r²SCAN predicts that alpha-WO3 (P4/nmm) has a calculated density of 6.904 g/cm³, a nearest-neighbor distance averaged over all atoms of 1.817 Å, a length of lattice vector a of 5.300 Å and a lattice constant c of 3.970 Å. Experiment gives WO3 (P4/nmm) a = 5.25, c = 3.915 Å (α (tetragonal), phase stable 720 to 900 C). Experiment gives WO3 (P21/c) a density of 7.16 g/cm³ (crystalline, approximate).